triclinic MgCoO3 in P-1, triclinic was studied in r²SCAN+U, where its C24 equals -6.4 GPa, its C25 equals -1.6 GPa, its C26 equals 5.0 GPa, its C34 equals -2.7 GPa, its C35 equals -4.2 GPa and its C36 equals 1.5 GPa.
Within DFT-r2SCAN, Y3Ir2In3 in P-62m is found to have a C11 of 142 GPa, a C12 of 72.0 GPa, a C13 of 71.9 GPa, a C33 of 113 GPa and a C44 of 53.7 GPa.